First-principles data

With HSE06 hybrid DFT, we obtain for NaC3H2O3N3·H2O (P-1) a calculated monolayer band gap of 6.17 eV.
With HSE06 hybrid DFT, we obtain for interstitial O in Dy2OS2 (P21/c) (remark: 4f levels left out) a (2+/0) level relative to the valence band maximum of 0.51 eV, a (2+/0) level's depth below the conduction band minimum of 3.03 eV, a (0/2-) level relative to the valence band maximum of 1.77 eV and a (0/2-) level's depth below the conduction band minimum of 1.77 eV.
Experiment gives MnO2 (β, P42/mnm) an electron affinity of 5.29 eV (pyrolytic, high vacuum after heat treatment). Calculations on the (100) surface of β-MnO2 (P42/mnm) (ending in O over Mn, from the bulk band edges) with r2SCAN+U yield a CBM depth below vacuum of 7.05 eV.
Calculations on germanium antimonide (GeSb) (R-3m) with r2SCAN+rVV10 yield a χ (monolayer) of 4.31 eV, a layer height h from lowest to highest nucleus of 4.89 Å, a strain ε of the layer when freed from the bulk of -0.5 %, a center-to-center distance between adjacent layers in the bulk of 8.09 Å and a closest atomic contact between neighboring layers of 3.97 Å.
Calculations on the (001) surface plane of RbInS₂ (rubidium indium sulfide) (C2/c) (S termination above Rb, from the bulk band edges) with r2SCAN+rVV10 yield an ionisation energy of 5.71 eV.
With r2SCAN+rVV10, we obtain for kesterite-type Cu₂ZnGeTe₄ a distance between the nearest copper and tellurium atoms of 2.54 Å, a distance between the nearest zinc and tellurium atoms of 2.62 Å and a distance between the nearest germanium and tellurium atoms of 2.64 Å.
With r2SCAN with HSE06 band edges, we obtain for the Gaᵢ defect in InGa₃O₆ (indium gallium oxide) (P-1) (remark: further charges may be stable) a (3+/2+) level relative to the valence band maximum of 3.63 eV, a (3+/2+) level's depth below the conduction band minimum of 0.13 eV, a (2+/+) level relative to the valence band maximum of 3.67 eV, a (2+/+) level's depth below the conduction band minimum of 0.09 eV, a (+/0) level relative to the valence band maximum of 3.73 eV and a (+/0) level's depth below the conduction band minimum of 0.03 eV.
Calculations on Se migration by the vacancy mechanism in GaAs (zinc-blende, on As's site, paired with a vacancy of As, charge -2) with RPA+ on HSE06's orbitals (remark: The program warned of gap_may_close; this method missed its lab check) yield a migration barrier in all three dimensions of 3.10 eV.
Calculations on an isolated Si solute atom in Sr-Pd-Sn compound SrPdSn₃ (I4mm) with r2SCAN meta-GGA (remark: it replaces Sn) yield a solution energy at the solubility limit of 0.23 eV and a solute relaxation volume of -13.9 Å³ per solute atom.
Calculations on the (101) surface of CsAl(NH2)4 (P4/n) (ending in H (out of 3 H) over 2 H (out of NH2), N, N (out of NH2), 2 H (out of 3 H) and H, from the bulk band edges) with HSE06 hybrid DFT yield an ionisation energy of 5.21 eV.
Calculations on the (0001) surface plane of ZrTiInN (zirconium titanium indium nitride) (P-3m1) (Zr termination above N and, on the other side, In termination above Ti) with r2SCAN meta-GGA yield a surface energy γ̄ (mean of top and bottom surfaces) of 1.92 J/m^2 and an average isotropic surface stress (positive = tensile) of 1.4 N/m.
Calculations on the (001) surface plane of Ce₃Al₂I₂ (cerium aluminum iodide) (C2/m) (I termination above I and Ce) with r2SCAN+rVV10 yield a direction-averaged surface stress (tensile positive) of 0.1 N/m.